Computed values

Within r²SCAN+rVV10, Y on Sn's site in α-SnO (space group P4/nmm) is found to have a nearest-neighbor Y-O distance (charge state +1) of 2.22 angstrom and an off-center displacement of Y (charge state +1) of 0.03 angstrom.

An Y atom occupying a Zr lattice site (Y_Zr) in rhombohedral lead zirconate titanate 50/50 (space group R3m) was studied in DD-RSH-CAM (remark: this charge state isn't settled), where its nearest-neighbor Y-O distance (charge state +3) equals 2.16 angstrom, its off-center displacement of Y (charge state +3) equals 0.19 angstrom, its nearest-neighbor Y-O distance (charge state -1) equals 2.13 angstrom and its off-center displacement of Y (charge state -1) equals 0.15 angstrom.